DFT results

compound	space group	case	theory	remark	result
CsAgAu2Se2	C2/m	neutral Au-on-Cs antisite, 36-atom cell, from the pure elements	vdW-DF	doubtful: it includes the strain energy of another functional's geometry	formation energy 4.37 eV
CaSn₂Br₆	C2/m	freestanding sheet, layer number N = 1	HSE	doubtful: it includes the strain energy of another functional's geometry	formation energy -1.31 eV/atom
MgCdSSe	Cm	-	HISS	-	electron effective mass 0.21 m_e
Co8Pd	I4/mmm	Fe substituting for Co (next to 10 Co and 2 Pd), 1 in 24	GGA-PBEsol	-	density of states within about 0.4 eV of the Fermi level 1.078 states/eV per atom; spin polarisation near the Fermi level -60.49 %; net spin moment of the cell 41.43 μB; largest spin moment on one atom 2.638 μB
MgTiPd₁₄	P4/mmm	neutral magnesium on the palladium site (MgPd) (site 4 of 5), 32-atom supercell, referenced to the pure elements	SevenNet-l3i5 (machine-learned potential)	-	formation energy -0.72 eV
Ta₃NbC (110) surface	C2/m	thickness t = 9.4 Å	r2SCAN+SOC	doubtful: it includes the strain energy of another functional's geometry	surface energy 3.28 J/m2
HfZr₂N (11-20) surface	R-3m	thickness t = 4.8 Å	GGA-PBEsol	-	computed band gap 0.00 eV
Cd5S3Te2	Imm2	(100) surface, 6.5 Å film	HSE	-	computed smallest direct gap 2.506 eV
Ti₂CoIn	P-1	-	HSE	-	density of states within about 0.4 eV of the Fermi level 0.567 states/eV per atom
BiAlB₂O₆	C2	zinc at the aluminum position (ZnAl), on 1 of 4 sublattice sites	r²SCAN	-	net spin moment of the cell 1 μB; largest spin moment on one atom 0.197 μB
FeCo₆Pd	P3m1	-	r²SCAN	-	lowest optical phonon at the zone centre (negative if imaginary) -75.07 cm⁻¹
SrZnGa	Imm2	neutral vacant strontium site (VSr) (16-fold site), 24 atoms/cell	HSE	-	density of states within about 0.4 eV of the Fermi level 0.320 states/eV per atom
4Hb-tantalum diselenide	-	nitrogen at the selenium position (NSe) (site 1 of 2), on 1 of 24 sublattice sites	SCAN+rVV10	-	density of states within about 0.4 eV of the Fermi level 0.534 states/eV per atom
Ba₂Rh₂Zn	R-3m	-	MACE-MPA-0 (machine-learned potential)	-	volume 33.7 Å³/atom
Sc5Se4S	I4/m	(100) surface, 8.5 Å film	WC	doubtful: it includes the strain energy of another functional's geometry	surface energy 0.90 J/m2
KNaMg₂P₂	P4mm	neutral vacant phosphorus site (VP) (site 1 of 2), 24 atoms/cell	GGA-PBEsol	doubtful: the moment doesn't fit the electron count, so bands are partly filled on this k-mesh	computed widest gap near the Fermi level 0.488 eV; computed gap between filled and empty levels 0.000 eV